First-principles data

compound & space group & case & theory & remark & result \\
\hline
BaSrCo4O8 & P-3 & +3% uniaxial strain along [0001], other dimensions held & MACE-MPA-0 (machine-learned potential) & - & energy relative to the unstrained structure 5.271 meV atom⁻¹; σ (uniaxial, tension positive) 3.696 GPa \\
PbGeSi & P-3m1 & +2.4% biaxial strain in the (0001) plane, other dimensions held & PET-MAD-S 1.6 (machine-learned potential) & - & energy relative to the unstrained structure 11.60 meV atom⁻¹; mean biaxial stress (tension positive) 2.796 GPa \\
L12 VPd$_3$ & - & uniaxially strained by +3% along [001] & PET-OMat-S (machine-learned potential) & - & energy relative to the unstrained structure 6.125 meV atom⁻¹; σ (uniaxial, tension positive) 4.566 GPa \\
monoclinic Ni$_2$Fe & #10 & under +3.6% shear between [010] and [001] & CHGNet 0.3.0 (machine-learned potential) & - & energy relative to the unstrained structure 1.443 meV atom⁻¹; shear stress 1.200 GPa \\
monoclinic Au$_4$Ag$_2$Cd$_3$ & #12 & (010) biaxial strain, ε = -2.4% & PBEsol & doubtful & energy relative to the unstrained structure 10.08 meV atom⁻¹ \\
VRh & Cmmm & -1.5% uniaxial strain along [010] & MACE-MPA-0 (machine-learned potential) & - & energy relative to the unstrained structure 2.077 meV atom⁻¹; σ (uniaxial, tension positive) -3.286 GPa \\
hexagonal HfN & #189 & (0001) biaxial strain, ε = -1.5% & PBEsol & - & energy relative to the unstrained structure 9.363 meV atom⁻¹; mean biaxial stress (tension positive) -7.796 GPa \\
MnFe3Si4 & R3 & +1.6% biaxial strain in the (0001) plane & MACE-MPA-0 (machine-learned potential) & - & energy relative to the unstrained structure 6.121 meV atom⁻¹; mean biaxial stress (tension positive) 5.388 GPa \\